Computed values

Calculations on orthorhombic Mg$_2$CuLiCs$_2$Te$_4$ (C222, orthorhombic) with r2SCAN+rVV10 yield a bulk modulus B of 24 GPa.